monoclinic HfO2 (P21/c), Br on O's site, charge +2, spin 1/2, on the O site with 3 Hf at a mean 2.08 Å, about C1 symmetry, nucleus: Hf with 7 O at 2.04 to 2.30 Å, 2.12 Å from the atom with the most spin / hybrid DFT (HSE06) (remark: this charge is never the stable one; the isotropic part lacks core polarization) / principal ¹⁷⁷Hf hyperfine value (smallest in size) -14.4 MHz / principal ¹⁷⁷Hf hyperfine value (middle in size) -14.5 MHz / principal ¹⁷⁷Hf hyperfine value (largest in size) -16.3 MHz